Calculated properties

compound	system	theory	remark	Ru 3d5/2 CLS relative to the substrate component [eV]
bare RuAl(110)	surface Ru atom (bonded to 6 Al and 4 Ru, and to 2 C of the adsorbate; 0.1 Å above the adsorbate-free surface's top heavy atom; one of 2 alike) beside intact adsorbed benzotriazole, coverage 1.00 per nm²	RPBE ΔSCF on r2SCAN+rVV10 geometries	its lab check passed, but had no case like this	0.26